Calculated properties

FeNiSbI (space group P3m1) was studied in DFT (PBEsol), where its theoretical density equals 8.494 g cm⁻³, its mean nearest-neighbour (NN) spacing equals 2.566 angstrom, its lattice constant a equals 3.929 angstrom, its c-axis lattice parameter equals 5.311 angstrom and its average distance from the I site to its 6 nearest neighbors equals 2.662 angstrom.